HSE06 gives N substituting for S in Hf4SeS (P-6m2) (1 in 4) a substitution energy of 1.20 eV.